Compound  Symmetry  Method  Result
Y5ScCu4  P4/mmm  r²SCAN  average QTAIM atomic volume of Y 18.6 Å3; average QTAIM atomic volume of Sc 30.2 Å3; average QTAIM atomic volume of Cu 25.6 Å3
C13H14CdCl2N2  P2/c  r²SCAN+rVV10  average QTAIM atomic volume of N 12.9 Å3; average QTAIM atomic volume of H 5.9 Å3; average QTAIM atomic volume of Cd 16.8 Å3; average QTAIM atomic volume of C 10.0 Å3; average QTAIM atomic volume of Cl 31.5 Å3
LaGaC  #12  r²SCAN  average QTAIM atomic volume of La 22.6 Å3; average QTAIM atomic volume of Ga 23.6 Å3; average QTAIM atomic volume of C 15.3 Å3
rock-salt ScN  Fm-3m  r²SCAN  average QTAIM atomic volume of Sc 8.7 Å3; average QTAIM atomic volume of N 14.1 Å3
Hf3V2Ga6  Pmmn  r²SCAN  average QTAIM atomic volume of Hf 15.3 Å3; average QTAIM atomic volume of V 12.6 Å3; average QTAIM atomic volume of Ga 18.8 Å3
La$_2$Y$_2$Ru  #12  r²SCAN  average QTAIM atomic volume of La 32.3 Å3; average QTAIM atomic volume of Y 30.2 Å3; average QTAIM atomic volume of Ru 35.9 Å3
Sc2ZrSnC  P4/mmm  r²SCAN  average QTAIM atomic volume of Sc 11.5 Å3; average QTAIM atomic volume of Zr 16.3 Å3; average QTAIM atomic volume of Sn 37.2 Å3; average QTAIM atomic volume of C 16.6 Å3
Ca$_5$P$_3$  #193  r²SCAN  average QTAIM atomic volume of Ca 15.2 Å3; average QTAIM atomic volume of P 38.2 Å3